First-principles data

At the rSCAN level, K2HBr [P4/mmm] (remark: doubtful: it includes the strain energy of another functional's geometry) shows a mixing energy relative to KBr and KH in the Fm-3m structure of 67.09 meV per atom.